Calculated properties

Si0.5Ge0.5(100)-(2×1), with one H on each dimer atom, etch step (*Ge)(*Si)GeF2 + HF(g) → (*Ge)GeF3 + *SiH (HF breaking the Ge-Si back bond; once the site has reacted with 1 HF), at the Ge that starts bonded to F at 1.75, F at 1.77, Si at 2.39 and Ge at 2.43 Å, whose 2.39 Å bond breaks, 1.22 nm² cell | r²SCAN+rVV10 (remark: one random arrangement of the alloy) | length of the newly formed Ge–F bond in the product 1.73 angstrom | length of the newly formed Si–H bond in the product 1.49 angstrom